DFT results

The complex formed by a magnesium substitutional on hafnium and a scandium substitutional on hafnium in monoclinic HfO₂ (P2₁/c, no. 14) (charge -1, atom: Mg with 7 O at 2.03 to 2.30 Å, part of the defect) was studied in r2SCAN ΔSCF (remark: such values missed their lab check, which had only other elements; the frozen core may make Mg's shifts 10 to 20% too large), where its ΔEB(Mg 2p) relative to Mg_Hf (q = -2) equals 0.44 eV, its Mg 2p BE shift due to initial-state effects, relative to the Mg-on-Hf defect at q = -2 equals 0.44 eV and its final-state contribution to the Mg 2p core-level shift relative to Mg on the Hf site in charge state -2 equals 0.00 eV.
Within r2SCAN ΔSCF, the complex formed by a magnesium substitutional on hafnium and a tungsten substitutional on hafnium in ordered Hf₀.₅Zr₀.₅O₂ (Pc, no. 7) (polar orthorhombic phase, Hf and Zr in alternate (001) planes, charge 0, atom: Mg with 7 O at 2.04 to 2.44 Å, part of the defect) (remark: such values missed their lab check, which had only other elements; the frozen core may make Mg's shifts 10 to 20% too large) is found to have a ΔEB(Mg 2p) relative to Mg_Hf (q = -2) of 0.35 eV, a Mg 2p BE shift due to initial-state effects, relative to the Mg-on-Hf defect at q = -2 of 0.35 eV and a final-state contribution to the Mg 2p core-level shift relative to Mg on the Hf site in charge state -2 of 0.00 eV.